{"compound": "B4 OZn", "system": "S-for-O substitution adjacent to H in an interstitial position, charge +1, atom: S with 4 Zn at 2.22 to 2.31 Å, part of the defect", "method": "r2SCAN meta-GGA", "ground-state q_Bader(S) [e]": -0.98}
{"compound": "conversion of aqueous [In(H₃SiO₄)(H₂O)₅]²⁺ to [In(H₃SiO₄)₂(H₂O)₄]⁺ by uptake of H₃SiO₄⁻ and loss of H₂O", "system": "ligand, in any protonation state: silicate", "method": "ωB97M-V/SMD//B3LYP-D4 with 12 explicit outer waters", "remark": "this method missed its lab check; the method's mean absolute error on like measurements is 1.8 log units", "base-10 logarithm of the binding constant K at 25 °C": 3.9, "standard Gibbs free energy of reaction at 25 °C [kJ/mol]": -22.5}
{"compound": "the gas-phase dissociative electron attachment e⁻ + GaMe2(CH2SiMe3) → GaMe2 + CH2SiMe3⁻", "method": "PBE0-D3(BJ)//ωB97X-D3(BJ)", "remark": "not checked against measurements", "thermochemical reaction threshold ΔE(0 K) [eV]": 2.48}
{"compound": "amorphous Si3N4 with 4.3 NH2 and 4.3 NH per nm²", "system": "tricarbonyl(trimethylenemethane)ruthenium adsorbed on a full inhibitor layer of methanesulfonic acid (bound by MeSO3H + NH2* → CH3SO3* + NH3; 3.4 per nm²), less one molecule per cell,, 1.16 nm² cell, gas at 10 Pa", "method": "transition-state theory on optB88-vdW//r2SCAN+rVV10", "remark": "not checked against measurements; one patch of a glass that a learned potential made; the slab has a lower form; with estimated vibrations", "log10 θ_eq of the intact molecule at 250 °C, neglecting reactions": -6.4}
{"compound": "bare α-Al2O3(0001)", "system": "surface Al atom (bonded to 3 O and H; 0.2 Å above the adsorbate-free surface's top heavy atom) beside reacted SiHMe3 (split into C2H7Si (on Al and O) and CH3 (on Al)), coverage 0.73 per nm²", "method": "HSE06 ΔSCF on r2SCAN+rVV10 geometries", "remark": "its lab check passed, but had no case like this; other products may be lower", "Al 2p3/2 binding energy shift relative to the substrate peak [eV]": 0.12}
{"compound": "gaseous W(O)Me2", "system": "name: dimethyloxotungsten", "method": "ωB97M-V//ωB97X-D3(BJ)", "remark": "a ground state's spin is unsure", "contribution of tungsten 5d atomic orbitals to the molecular orbital that loses an electron on vertical ionization [%]": 91, "contribution of hydrogen 1s atomic orbitals to the molecular orbital that loses an electron on vertical ionization [%]": 7, "rms radius of the orbital vacated by ionization without geometry relaxation [Å]": 1.4}
{"compound": "amorphous In-Ga-Zn oxide (In:Ga:Zn = 3:1:2)", "system": "O atom (bonded to 3 In and 1 Ga at 2.11 to 2.26 Å), defect-free, quenched sample 2", "method": "LAK on r2SCAN geometries", "remark": "such values missed their lab check; a learned potential made the glass; the sign means little, as η is near 1", "¹⁷O quadrupolar coupling constant C_Q [MHz]": -2.27}
{"compound": "low-density a-InGaZnO₄ (ρ = 4.75 g/cm³)", "system": "In atom (bonded to 5 O at 2.06 to 2.23 Å), defect-free quenched configuration #1", "method": "r2SCAN with semicore states", "remark": "such values missed their lab check, which had only other elements; a learned potential made the glass", "indium-115 quadrupolar coupling C_Q [MHz]": 468}
{"compound": "substitutional Ta impurity at a lattice site 2.3 Å beneath the (111) surface of Pd", "method": "r2SCAN+rVV10 on rescaled rev-vdW-DF2 geometries", "remark": "the same calculation in rev-vdW-DF2 missed its lab check on pure metals", "formation energy of substitutional Ta on the Pd site (referenced to the elemental solids) [eV]": -3.53, "E_seg (vs. equivalent site 4.5 Å deep, negative when this site is preferred) [eV]": -0.30}
{"compound": "monoclinic O₂Zr", "system": "Zr self-interstitial, charge +1, spin 1/2, about C1 symmetry, nucleus: O with 4 Zr at 2.13 to 2.28 Å, 3.41 Å from the atom with the most spin", "method": "HSE06 hybrid DFT", "smallest-magnitude principal value of the ¹⁷O hyperfine tensor [MHz]": -5.52, "¹⁷O HFC principal value A_ii (second largest in magnitude) [MHz]": -5.80, "principal component of A(¹⁷O) with the largest absolute value [MHz]": -13.5, "core correction A_1c to the ¹⁷O Fermi-contact hyperfine coupling [MHz]": 1.47}
{"compound": "amorphous-phase SrTiO₃", "system": "reaction Ti-O + H2O → Ti-OH + H-O of one molecule with one Ti-O bond, one site chosen for a low-lying TS, bond length 1.8 Å, attacked Ti neighbors: 5 O, leaving O neighbors: 1 Ti + 3 Sr, angles to the bond: 100°, 100°, 106°", "method": "r2SCAN+rVV10", "remark": "not checked against measurements; a learned potential made the glass; other bonds change too; the search is unsure in glasses with a metal", "energy of the pre-reaction complex relative to the gas-phase molecule and the bare glass [eV]": -0.94}
{"compound": "hydrogenated a-C containing 36 atom % H (C₉₆H₅₄ supercell)", "system": "one CH4 molecule", "method": "r2SCAN on r2SCAN+rVV10 geometries", "remark": "not checked against measurements; the glass is a bond-switching model; in some cells a lower path may be missing", "activation energy for permeation, from the gas phase to the top of the easiest path through the glass (median of 5 cells) [eV]": 2.74, "median diffusion activation energy E_D (5 cells, maximum along the most favourable pathway through the glass, measured from the most stable site) [eV]": 2.57}
{"compound": "amorphous In2O3", "system": "O atom (bonded to 3 In; 3.68 Å from the defect) at an O vacancy (charge 0; the missing O was bonded to 3 In; nearest metals In at 1.7 Å, In at 2.1 Å, In at 2.3 Å, In at 3.3 Å and In at 4.0 Å)", "method": "r2SCAN meta-GGA", "remark": "not checked against measurements; a learned potential made the glass; the structure isn't a minimum in HSE06; it may ionize in a larger cell; with the core hole its sign may differ", "initial-state O 1s core-level binding energy shift relative to the O average in the defect-free film [eV]": -0.06, "initial-state O 1s core-level binding energy shift relative to the same atom in the defect-free structure [eV]": 0.05}
{"compound": "YAG (Al₅O₁₂Y₃)", "system": "B-for-Y substitution", "method": "HSE06 hybrid DFT", "nearest-neighbor B-O distance (charge state +3) [Å]": 1.49, "B dopant offset from the lattice site at q = +3 [Å]": 1.05, "nearest-neighbor B-O distance (charge state +1) [Å]": 1.38, "B dopant offset from the lattice site at q = +1 [Å]": 1.56, "nearest-neighbor B-O distance (charge state 0) [Å]": 1.38, "B dopant offset from the lattice site at q = 0 [Å]": 1.55}
{"compound": "clean Mo(110) surface", "system": "reaction Ru(tmm)(CO)3 → Ru(tmm)(CO)3* (between the inhibitors; Ru(tmm)(CO)3 = tricarbonyl(trimethylenemethane)ruthenium) at a full inhibitor layer of ethanol (bound by EtOH → C2H5O* + ½ H2; 5.9 per nm²), cell footprint 1.54 nm²", "method": "r2SCAN+rVV10", "remark": "not checked against measurements; the inhibitors move aside, over an unknown barrier; the top may be a constrained point on the way into the layer", "ΔE‡ relative to the separated reactants [eV]": 0.76, "E_a from the adsorbed state [eV]": 1.24}
{"compound": "gaseous SiHMeCl⁺", "system": "singlet, cation of: chlorohydrido(methyl)silicon", "method": "ωB97X-D3(BJ)", "net atomic charge of silicon in the Hirshfeld scheme [e]": 0.73, "Hirshfeld net atomic charge of the lone H substituent at the central Si [e]": 0.02, "Hirshfeld charge on the CH₃ ligand [e]": 0.15, "net atomic charge of chlorine in the Hirshfeld scheme [e]": 0.10}
{"compound": "gas-phase reaction ReO3Et → ReO3H + C2H4", "method": "CCSD(T)//PBE0-D3(BJ)", "remark": "not checked against measurements", "ΔH_298K for the reaction [kJ/mol]": 135.2}
{"compound": "surface reaction Rh(acac)2(ads) → Rh(acac)(ads) + acac(ads) on Rh(111)", "system": "acac: acetylacetonate", "method": "harmonic transition-state theory on optB88-vdW//rev-vdW-DF2", "remark": "the same calculation in rev-vdW-DF2 missed its lab check on barriers; DFT didn't follow the whole path", "log10 k_fwd (s⁻¹) at 200 °C": 2.5, "log10 k_fwd (s⁻¹) at 300 °C": 4.5, "log10 k_fwd (s⁻¹) at 400 °C": 6.0, "log10 of the reverse rate constant in s⁻¹ at 300 °C, per site at unit coverages": 9.3}
{"compound": "Ir(111), with a quarter layer of O in fcc hollows (2×2)", "system": "surface Ir atom (bonded to 9 Ir, and to C of the adsorbate; 1.1 Å below the adsorbate-free surface's top heavy atom) beside intact adsorbed Ru(EtCp)2, coverage 0.98 per nm²", "method": "r2SCAN on r2SCAN+rVV10 geometries", "remark": "partly dissociated, with a bond stretched by over 18%", "Bader atomic charge q(Ir) in the electronic ground state [e]": 0.07, "Bader atomic charge q(Ir) in the core-hole final state, hole charge counted [e]": -0.10}
{"compound": "(0001) face of ruthenium with 25% of its hcp hollows filled by oxygen in a 2×2 superstructure", "system": "C atom (bonded to H and 2 C, and to Ru of the surface; one of 6 alike) of intact adsorbed benzene, adsorbed at an areal density of 0.99/nm²", "method": "r2SCAN ΔSCF on r2SCAN+rVV10 geometries", "remark": "its lab check passed, but had no case like this", "C 1s core-level binding energy (CLBE, Fermi-level reference, aligned to one measured peak) [eV]": 284.15}
{"compound": "gas-phase reaction YCp3 + H2O → YCp2(OH) + CpH", "method": "PBE0-D3(BJ)", "absolute value of the TS imaginary frequency [cm⁻¹]": 988, "d(O-H) of the breaking bond in the transition state [Å]": 1.362, "d(Y-C) of the breaking bond in the transition state [Å]": 3.650, "TS C-H bond distance (bond being made) [Å]": 1.311, "TS Y-O bond distance (bond being made) [Å]": 2.190}
{"compound": "SiHFCl⁺ formation from gas-phase SiHFClI (e⁻ + SiHFClI → SiHFCl⁺ + I + 2e⁻)", "method": "B2GP-PLYP-D3(BJ)//ωB97X-D3(BJ)", "remark": "not checked against measurements", "thermochemical reaction threshold ΔE(0 K) [eV]": 11.23}
{"compound": "fragmentation of adsorbed CH₂NCH into CH₂N and CH adspecies on Si-terminated t-MoSi₂(112)", "method": "optB88-vdW//rev-vdW-DF2", "remark": "the same calculation in rev-vdW-DF2 missed its lab check; the surface itself rearranges", "intrinsic activation energy of the surface step, from the adsorbed reactant [eV]": 1.35}
{"compound": "ligand redistribution SiBr₄(g) + Al(CH₃)₂Cl(g) → SiBr₃Cl(g) + Al(CH₃)₂Br(g)", "method": "CCSD(T)//ωB97X-D3(BJ)", "remark": "not checked against measurements", "298 K reaction enthalpy [kJ/mol]": -4.5}